According to r2SCAN+rVV10, the etch step *PH2 + *PH → *P + PH3(g) (PH3 forming from PH2 and a neighbouring PH; once the site has reacted with 3 HBr) on unpassivated GaP(110) surface (1.25 nm² cell) (remark: not checked against measurements; the initial surface may have a lower form) has a reaction barrier height of 2.04 eV.
At the rev-vdW-DF2//r2SCAN+rVV10 level, the reaction SiH3(g) + H* → SiH4(g) (abstraction by a radical) at a surface Si atom that is rebonded to a step on H-terminated Si(001)-(2×1) stepped surface whose SB step edges are rebonded (4.73 nm² cell) (remark: r2SCAN+rVV10 missed its lab check on barriers; a barrierless path may exist; the surface has already gained unpaired spins) shows a transition-state energy relative to the adsorbed state of 0.51 eV.
At the rev-vdW-DF2//r2SCAN+rVV10 level, the ligand transfer F* + SiFCl3 → Cl* + SiF2Cl2, which hands Cl to a top Zn atom (originally bonded to 4 F and 1 O) on fluorinated wurtzite ZnO(10-10) with 11.9 F/nm² (1.34 nm² cell) (remark: r2SCAN+rVV10 missed its lab check on barriers; the surface is metastable, as it has a lower form) shows a ΔE‡ relative to the adsorbed state of 0.51 eV, a ΔETS (relative to the separated reactants) of 0.13 eV, an activation energy of the reverse reaction, measured from the adsorbed products of 1.47 eV and an effective barrier including desorption, defined as the largest rise from any state to a later state of 0.51 eV.
At the HSE06-D3(BJ)//r2SCAN+rVV10 with a ωB97M-V cluster correction level, the reaction O-InMe2* + tBuOH → O-InMe(OtBu)* + CH4 (co-reactant's ligand exchange; following O-H* + InMe3 → O-InMe2* + CH4; the grafted In is bonded to one O and one OH of the surface) on α-cristobalite SiO2(101) with 4.9 single silanols per nm² (1.63 nm² cell) (remark: r2SCAN+rVV10 missed its lab check on barriers) shows a transition-state energy above the adsorbed reactants of 1.36 eV, a ΔETS (vs. separated reactants) of 0.33 eV and a reverse barrier height measured from the adsorbed product state of 1.56 eV.
At the HSE06-D3(BJ)//r2SCAN+rVV10 level, the reaction N-H* + N-Zr(NMe2)3* → (N)2Zr(NMe2)2* + HNMe2 (later ligand exchange; following N-H* + Zr(NMe2)4 → N-Zr(NMe2)3* + HNMe2; the grafted Zr is bonded to one NH and one NH2 of the surface) on (0001) face of β-Si3N4 bearing 6.0 NH2 and 6.0 NH per 100 Å² (1.50 nm² cell) (remark: r2SCAN+rVV10 missed its lab check on barriers; may be largely strain) shows an activation energy Ea of 0.70 eV, a reverse barrier height measured from the adsorbed product state of 0.69 eV and an overall barrier for reaction and desorption, taken as the largest uphill energy difference from any earlier to any later state of 0.70 eV.
At the HSE06-D3(BJ)//r2SCAN+rVV10 level, the reaction H(g) + H* → H2(g) (abstraction by a radical) at a surface N adatom on H-covered AlN(0001)-2×2 with N adatoms (1.00 nm² cell) (remark: r2SCAN+rVV10 missed its lab check on barriers) shows a transition-state energy relative to the adsorbed state of 0.66 eV, an energy of the transition state above the separated reactants of 0.65 eV, a reverse reaction barrier relative to the adsorbed product state of 0.07 eV and an energetic span of the reaction path, desorption included (largest rise from any state to a later one) of 0.66 eV.
According to HSE06-D3(BJ)//r2SCAN+rVV10, the etch step NF3(g) → F (on 1 Ga) + NF2 (on 1 As) (NF3 breaking its N-F bond) on bare GaAs(110) (1.35 nm² cell) (remark: not checked against measurements) has an intrinsic activation barrier (referenced to the adsorbed reactants) of 0.37 eV, a ΔETS vs. isolated reactants of 0.17 eV, a reverse activation barrier of 2.12 eV and an effective barrier (largest energy rise from an earlier to a later state along the pathway) of 0.37 eV.
According to RPBE//r2SCAN+rVV10, the reaction Ge-H* + Zr(NMe2)4 → Ge-NMe2* + ZrH(NMe2)3 (ligand's swap with surface hydrogen) on Ge(100)-(2×1), with one H on each dimer atom (1.28 nm² cell) (remark: not checked against measurements) has a kinetic barrier, largest minimum-to-TS energy rise of 1.38 eV, an energy of the transition state above the separated reactants of 2.01 eV, an E_rev‡, largest minimum-to-saddle rise of 0.23 eV and an energetic span of the reaction path, desorption included (largest rise from any state to a later one) of 2.01 eV.